With transition-state theory on r²SCAN+rVV10, we obtain for the reaction N-[C3H7Cl2Si]* + Ru(EtCp)2 → N-Ru(EtCp)* + [C3H7Cl2Si]EtCp (Ru(EtCp)2 = bis(ethylcyclopentadienyl)ruthenium) at a full inhibitor layer of trichloro(propyl)silane (bound by Si(nPr)Cl3 + H* → SiC3H7Cl2* + HCl; 2.6 per nm²), less one molecule per cell, on amorphous Si3N4 with 4.3 NH2 and 4.3 NH per nm² (1.16 nm² cell, gas at 10 Pa) (remark: not checked against measurements; a spectator ligand has slipped on or left its metal; from a constrained structure, not a true saddle; its edge-sharing tetrahedra may be unusually reactive; one patch of a glass that a learned potential made; the separated products may be too high; the slab has a lower form; with estimated vibrations) a log10 of the net rate per site in s⁻¹ at 150 °C, for this reaction in the absence of competing ones of -37.6, a log10 of the net rate per site in s⁻¹ at 250 °C, for this reaction in the absence of competing ones of -30.7 and a log10 of the net rate per site in s⁻¹ at 350 °C, for this reaction in the absence of competing ones of -26.0. Calculations on the reaction Ru(acac)3 → Ru(acac)2* + acac* (Ru(acac)3 = tris(acetylacetonato)ruthenium) on amorphous Ta2O5 with 4.7 OH/nm² (A = 1.27 nm², P = 10 Pa) with transition-state theory on optB88-vdW//r²SCAN+rVV10 (remark: r2SCAN+rVV10 missed its lab check on sticking probabilities; a lower path may exist; crowded by its periodic images; one patch of a glass that a learned potential made; other bonds change too; the product can fall back, so it assumes a further step that takes 1 s; the saddle may be that of another motion; the slab has a lower form; with estimated vibrations) yield a log10 of the net rate per site in s⁻¹ at 150 °C, for this reaction in the absence of competing ones of -21.5, a log10 of the net rate per site in s⁻¹ at 250 °C, for this reaction in the absence of competing ones of -17.3, a log10 of the net rate per site in s⁻¹ at 350 °C, for this reaction in the absence of competing ones of -15.7 and a log10 of the net rate per site in s⁻¹ at 450 °C, for this reaction in the absence of competing ones of -15.9. With transition-state theory on optB88-vdW//r²SCAN+rVV10, we obtain for the reaction Mo(NtBu)2(NMe2)2 → Mo(NtBu)2(NMe2)* + NMe2* (Mo(NtBu)2(NMe2)2 = bis(tert-butylimido)bis(dimethylamido)molybdenum) at a full inhibitor layer of butanal (bound by butanal → C4H7O* + ½ H2; 5.6 per nm²), less one molecule per cell, on bare (100) face of TiN (A = 1.78 nm², P = 10 Pa) (remark: not checked against measurements; a product has no bond to the surface, and might desorb; an unconfirmed saddle; the product can fall back, so it assumes a further step that takes 1 s; with estimated vibrations) a log10 of the net rate per site in s⁻¹ at 150 °C, for this reaction in the absence of competing ones of -22.3, a log10 of the net rate per site in s⁻¹ at 250 °C, for this reaction in the absence of competing ones of -20.1 and a log10 of the net rate per site in s⁻¹ at 350 °C, for this reaction in the absence of competing ones of -19.8. With transition-state theory on r²SCAN+rVV10, we obtain for the reaction BuSH → SBu* + H* (by S-H scission; BuSH = butanethiol) on W (110), bare (A = 1.13 nm², P = 10 Pa) (remark: this method missed its lab check on sticking probabilities; an upper limit; no saddle was found) a log10 of the net rate per site in s⁻¹ at 150 °C, for this reaction in the absence of competing ones of 4.4, a log10 of the net rate per site in s⁻¹ at 250 °C, for this reaction in the absence of competing ones of 4.4, a log10 of the net rate per site in s⁻¹ at 350 °C, for this reaction in the absence of competing ones of 4.3 and a log10 of the net rate per site in s⁻¹ at 450 °C, for this reaction in the absence of competing ones of 4.3. Calculations on the reaction OctSH → C8H17S* + H* (by S-H scission; OctSH = 1-octanethiol) on Ru (0001), bare (A = 1.57 nm², P = 10 Pa) with transition-state theory on optB88-vdW//r²SCAN+rVV10 (remark: r2SCAN+rVV10 missed its lab check on sticking probabilities; an upper limit; crowded by its periodic images; no saddle was found) yield a log10 of the net rate per site in s⁻¹ at 150 °C, for this reaction in the absence of competing ones of 4.3, a log10 of the net rate per site in s⁻¹ at 250 °C, for this reaction in the absence of competing ones of 4.3, a log10 of the net rate per site in s⁻¹ at 350 °C, for this reaction in the absence of competing ones of 4.2 and a log10 of the net rate per site in s⁻¹ at 450 °C, for this reaction in the absence of competing ones of 4.2. Calculations on the reaction HfCp(NMe2)3 → C11H22HfN3* + H* (by C-H scission; HfCp(NMe2)3 = (cyclopentadienyl)tris(dimethylamido)hafnium) at a full inhibitor layer of HCOOH (bound by HCOOH → CHO2* + ½ H2; 6.7 per nm²), less one molecule per cell, on Cu (111), bare (A = 1.48 nm², P = 10 Pa) with transition-state theory on r²SCAN+rVV10 (remark: not checked against measurements; assumes that the H is carried off; with estimated vibrations) yield a log10 of the net rate per site in s⁻¹ at 150 °C, for this reaction in the absence of competing ones of 4.1, a log10 of the net rate per site in s⁻¹ at 250 °C, for this reaction in the absence of competing ones of 3.7 and a log10 of the net rate per site in s⁻¹ at 350 °C, for this reaction in the absence of competing ones of 2.9. Calculations on the reaction [C4H9O3P]H* + Ru(EtCp)2 → [C4H9O3P]Ru(EtCp)* + EtCpH (Ru(EtCp)2 = bis(ethylcyclopentadienyl)ruthenium) at a full inhibitor layer of butylphosphonic acid (bound by BuPO3H2 + OH* → PC4H10O3* + H2O; 5.4 per nm²) on amorphous Al2O3 with 7.2 OH/nm² (A = 1.11 nm², P = 10 Pa) with transition-state theory on ωB97M-V//r²SCAN+rVV10 (remark: not checked against measurements; an unconfirmed saddle; one patch of a glass that a learned potential made; the reference layer relaxed to a lower form; the separated products may be too high; the slab has a lower form; with estimated vibrations) yield a log10 of the net rate per site in s⁻¹ at 150 °C, for this reaction in the absence of competing ones of -38.5, a log10 of the net rate per site in s⁻¹ at 250 °C, for this reaction in the absence of competing ones of -31.6 and a log10 of the net rate per site in s⁻¹ at 350 °C, for this reaction in the absence of competing ones of -26.9. With transition-state theory on HSE06-D3(BJ)//r²SCAN+rVV10, we obtain for the reaction MoCl5 → MoCl4* + Cl* at a full inhibitor layer of butylphosphonic acid (bound by BuPO3H2 + OH* → PC4H10O3* + H2O; 3.3 per nm²) on amorphous HfO2 with 6.7 OH/nm² (A = 1.19 nm², P = 10 Pa) (remark: not checked against measurements; an unconfirmed saddle; one patch of a glass that a learned potential made; the product can fall back, so it assumes a further step that takes 1 s; with estimated vibrations) a log10 of the net rate per site in s⁻¹ at 250 °C, for this reaction in the absence of competing ones of -9.8, a log10 of the net rate per site in s⁻¹ at 400 °C, for this reaction in the absence of competing ones of -10.7 and a log10 of the net rate per site in s⁻¹ at 550 °C, for this reaction in the absence of competing ones of -11.3.